Calculated properties

When the recoil ejection of SiF3 from the surface of Si(100)(2×1) with H–Si–Si–H dimers after taking up 5.1 × 10¹⁴ HF/cm² (5.412 eV center-of-mass recoil of SiF3 along the outward normal, with its Si atom 1.48 Å below the highest atom and 1 Si-Si bond to the substrate, cell area 1.18 nm², T = 0 K, one trajectory) is calculated with r2SCAN molecular dynamics, the magnetisation integrated within the SiF3 group's atomic spheres at t = 14.8 fs is 0.00 μB, the magnetisation integrated within the SiF3 group's atomic spheres at t = 31.3 fs is 0.00 μB, the magnetisation integrated within the SiF3 group's atomic spheres at t = 49.3 fs is 0.00 μB, the magnetisation integrated within the SiF3 group's atomic spheres at t = 71.8 fs is 0.00 μB, the magnetisation integrated within the SiF3 group's atomic spheres at t = 100.3 fs is 0.00 μB and the magnetisation integrated within the SiF3 group's atomic spheres at t = 164.8 fs is 0.42 μB.